{"compound": "InGaZnO4 (amorphous, low density, 5.24 g/cm³)", "system": "H atom (neighbours In at 1.86 Å (which has 4 O), In at 1.94 Å (5 O); nearest O at 2.71 and 2.79 Å) at an O vacancy holding one H (charge +1; as H on metal; the missing O was bonded to 2 In and 1 Zn; nearest metals In at 2.0 Å, In at 2.1 Å, Zn at 2.2 Å, Zn at 3.1 Å and Ga at 3.2 Å)", "method": "LAK on r2SCAN geometries", "remark": "such values missed their lab check, which had only other elements; a learned potential made the glass", "electric quadrupole coupling constant C_Q of the ²H nucleus [MHz]": 0.069, "EFG tensor asymmetry": 0.04}